monoclinic Pd₃La₂Si₂ (C2/m, monoclinic) by r2SCAN -> interband contribution to ε_2 at 0.5 eV 31, interband contribution to ε_2 at 0.75 eV 31, interband contribution to ε_2 at 1 eV 23, interband contribution to ε_2 at 1.25 eV 24, interband contribution to ε_2 at 1.5 eV 24, interband contribution to ε_2 at 2 eV 17
orthorhombic SnCr₂TeO₈ (Cmmm, orthorhombic) by r2SCAN+U -> conduction-band effective mass 0.65 m₀
orthorhombic Cu₅Ge (Cmmm, orthorhombic) by r2SCAN -> unscreened Drude plasma energy 7.78 eV, minimum principal-axis bare plasma energy ħω_p,min 7.44 eV, ħω of the lowest plasmon 17.34 eV, localized surface plasmon resonance quality factor −ε_1/ε_2 at 633 nm 1.5, solar absorptance of an opaque sample 23 %, luminous transmittance of a 10 nm thick film 38 %
Ta2AlB (P63/mmc) by r2SCAN -> average Ta Bader charge 1.01 e, average Al Bader charge -0.25 e, average B Bader charge -1.77 e
tetragonal ZnFe₂Sc₃ (P4/mmm, tetragonal) by r2SCAN -> mean atoms-in-molecules (AIM) basin volume for Sc 11.9 Å³, mean atoms-in-molecules (AIM) basin volume for Fe 22.3 Å³, mean atoms-in-molecules (AIM) basin volume for Zn 24.9 Å³
cubic AlMn₃C (Pm3̄m, cubic) by r2SCAN with spin–orbit coupling -> MCA constant -1.41 MJ/m³, magnetocrystalline anisotropy energy -0.18 meV per magnetic atom
triclinic C₂₀H₁₀N₄O₂ (P1̄, triclinic) by r2SCAN+rVV10 -> mean atoms-in-molecules (AIM) basin volume for C 9.6 Å³, mean atoms-in-molecules (AIM) basin volume for H 5.2 Å³, mean atoms-in-molecules (AIM) basin volume for O 16.9 Å³, mean atoms-in-molecules (AIM) basin volume for N 17.3 Å³
Mn2O3Br (Pnma) by r2SCAN+U -> electron density-of-states effective mass 2.1 m₀, conduction band effective density of states N_c at 300 K 7.8e+19 cm^-3, separation between the lowest conduction band and the next one of the same spin 0.13 eV, hole eff. mass 2.6 m₀, density of states effective mass of holes 6.3 m₀, effective DOS N_v (T = 300 K) 4e+20 cm^-3